Calculated properties

Crystal  Space group  System  Functional  Remark  Theoretical widest gap near the Fermi level [eV]  Theoretical gap between filled and empty levels [eV]  Net spin moment of the cell [μB]  Largest spin moment on one atom [μB]
Ba₂LaRuO₆  #2  N incorporated on the O sublattice (site 3 of 3), substituted fraction x = 1/24  DFT-HSE06  not the ground state  1.786  1.786  9  1.876
HP2-silicon(IV) sulfide  -  Cr incorporated on the Si sublattice (site 2 of 3), substituted fraction x = 1/12  DFT-HSE06  -  1.923  1.923  2  2.184